According to rev-vdW-DF2, the surface reaction SiFN(CH3)2(a) → N(CH3)2(a) + SiF(a) over Ni-terminated Ni2Si(100) (δ phase, axes b < a < c) (remark: not checked against measurements) has a ΔE_r (each adsorbed species calculated separately) of 0.47 eV.